Compound & System & Theory & Remark & Result \\
\hline
Ge(100)-(2×1), with one H on each dimer atom & reaction Ge-H* + Hf(NMe2)4 → Ge-NMe2* + HfH(NMe2)3 (ligand's swap with surface hydrogen), 1.28 nm² cell & ωB97M-V//r²SCAN+rVV10 & not checked against measurements; a lower path may exist & E$_{a}$ from the adsorbed state 0.91 eV; TS energy vs. separated reactants 0.12 eV; E$_{a}$,rev (from adsorbed products) 0.23 eV; maximum uphill energy along the full pathway through desorption, from any state to any later one 1.64 eV \\
α-cristobalite SiO$_{2}$(101) surface with 4.9 single silanol groups/nm² & reaction O-SiH3* + NH2 → O-SiH2* + NH3 (hydrogen abstraction by a radical; following O-H* + SiH3(NiPr2) → O-SiH3* + HNiPr2; the grafted Si is bonded to one O of the surface), 1.63 nm² cell & HSE06-D3(BJ)//r²SCAN+rVV10 with a CCSD(T) cluster correction & not checked against measurements; depends by tenths of an eV on whether the radical is hydrogen-bonded; depends on whether the radical takes a hydrogen bond & activation energy E$_{a}$ measured from the adsorbed state 0.43 eV; energy of the transition state with respect to the infinitely separated reactants -0.03 eV; activation barrier for the reverse reaction, starting from the adsorbed products 1.21 eV; maximum rise in energy from any state to a later one on the full reaction and desorption profile 0.56 eV \\
silicon (100) surface, 2×1 dimer reconstruction, with one chlorine atom on each dimer atom & reaction Cl* + Si2H6 → H* + SiH2(SiH3)Cl, 1.18 nm² cell & rev-vdW-DF2//r²SCAN+rVV10 & r2SCAN+rVV10 missed its lab check on barriers; a lower, reacted state exists & activation barrier relative to the adsorbed state 1.45 eV \\
β-Si3N4(0001) with 6.0 OH and 6.0 NH per nm² & reaction O-H* + MoF6 → O-MoF5* + HF, 1.50 nm² cell & r²SCAN+rVV10 & this method missed its lab check on barriers; includes a surface proton's move; the slab has a lower form & activation barrier relative to the adsorbed state 1.12 eV \\
amorphous Al$_{2}$O$_{3}$ with 7.2×10¹⁴ OH/cm² & reaction BuNH2 → C4H10N* + H* (by N-H scission; BuNH2 = butylamine), 1.11 nm² cell & r²SCAN+rVV10 & this method missed its lab check on barriers; one patch of a glass that a learned potential made; the slab has a lower form & activation barrier relative to the adsorbed state 1.41 eV; apparent activation energy relative to the separated reactants -0.26 eV \\
otherwise hydrogen-terminated Si(110) surface & reaction GeH4(g) → GeH3* + H* (dissociative adsorption; GeH3 goes to the Si atom and H to the Ge atom) at two bonded surface atoms (bare Si and bare Ge), 1.25 nm² cell & HSE06-D3(BJ)//r²SCAN+rVV10 with a ωB97M-V cluster correction & r2SCAN+rVV10 missed its lab check on barriers; a lower path may exist; one fragment hasn't reached its own site & E$_{a}$ from the adsorbed state 0.69 eV; TS energy vs. separated reactants 0.29 eV; overall reaction barrier, maximum energy rise from any state to a subsequent state 0.69 eV \\
Ru(0001) clean surface & reaction H2O → OH* + H* (dissociative adsorption), 1.01 nm² cell & RPBE//r²SCAN+rVV10 & r2SCAN+rVV10 missed its lab check on barriers & E$_{a}$ from the adsorbed state 0.89 eV; TS energy vs. separated reactants 0.74 eV; reverse reaction barrier 1.03 eV \\